Calculated properties

## Ti6PdIn [Pm-3], Au atom occupying a Pd lattice site, sublattice concentration 1/4
MACE-MPA-0 (machine-learned potential) results
substitution energy: -0.12 eV

## G-phase Ti6Co7Al16, Sc atom occupying a Ti lattice site, sublattice concentration 1/6
r2SCAN results
remark: doubtful: it includes the strain energy of another functional's geometry
substitution energy: -0.27 eV

## LaScAu4In2 [R-3m], Pd atom occupying an Au lattice site (14-fold site), sublattice concentration 1/16
PBEsol results
substitution energy: -0.25 eV

## Rh4SiP [R-3m], Sb atom occupying a P lattice site, sublattice concentration 1/4
BEEF-vdW results
substitution energy: 1.86 eV

## ZnMn2Te4 [I4_1/amd], Cd atom occupying a Zn lattice site, sublattice concentration 1/4
HSE06 results
substitution energy: 0.10 eV

## CsLiHgTe2 [I-4m2], Zn substituting for Li, 1 in 5
HSE06 results
remark: doubtful: it includes the strain energy of another functional's geometry
substitution energy: 2.08 eV

## CrB-type strontium monogermanide, Ba atom occupying a Sr lattice site, sublattice concentration 1/16
LDA results
remark: doubtful: it includes the strain energy of another functional's geometry
substitution energy: 0.14 eV

## Ta4V9 [R-3m], Mn substituting for V (6-fold site), 1 in 36
SevenNet-0 (machine-learned potential) results
substitution energy: -0.59 eV

## La5Ru3Ga2 [I213], Al substituting for Ga, 1 in 8
PBEsol results
substitution energy: 0.24 eV

## Ti3Se2 [I4/mmm], Cl atom occupying a Se lattice site, sublattice concentration 1/10
PET-OMat-S (machine-learned potential) results
remark: doubtful: it includes the strain energy of another functional's geometry
substitution energy: 0.10 eV

## chalcopyrite zinc germanium arsenide, Br atom occupying an As lattice site, sublattice concentration 1/16
HSE06 results
remark: doubtful: it includes the strain energy of another functional's geometry
substitution energy: 1.08 eV

## Hf3Te2 [I4/mmm], Co substituting for Hf (10-fold site), 1 in 15
rVV10 results
substitution energy: 1.01 eV